First-principles data

SnSi5Ge6 [C2], uniaxial strain ∥ [010]: +3%; GGA-PBEsol (remark: doubtful: the gap is so narrow that the bands may be inverted); CBM effective mass: 0.26 m_0
SrF2 [Pnma]; GGA-PBE; CBM effective mass: 0.48 m_0
yttrium sesquioxide (Y2O3) [R-3c], under biaxial strain of -2.4% in the (11-20) plane, other dimensions fixed; GGA-PBE; CBM effective mass: 0.53 m_0
Ge2NI [Pmn21]; GGA-PBE; CBM effective mass: 0.55 m_0
KNa2SbCl6 [P4/m]; PBE+D3(BJ); CBM effective mass: 0.24 m_0
Mg3S2Te [P3m1]; GGA-PBE; CBM effective mass: 0.24 m_0
KBiZr2O6 [C2/m], +0.75% biaxial strain in the (010) plane; GGA-PBE; CBM effective mass: 1.29 m_0
Zr2S3Se [P3m1]; PBE+D3(BJ); CBM effective mass: 0.55 m_0
cubic perovskite strontium zirconium trioxide, pressure: 2.5 GPa; LAK; CBM effective mass: 0.53 m_0
Ta2O5 [Pbam], +2.4% biaxial strain in the (010) plane, other dimensions held; LDA; CBM effective mass: 0.67 m_0
MgCdZn2S4 [P3m1]; PBE+D3(BJ)+U; CBM effective mass: 0.20 m_0
CsK3Se6 [Cm]; GGA-PBEsol; CBM effective mass: 0.53 m_0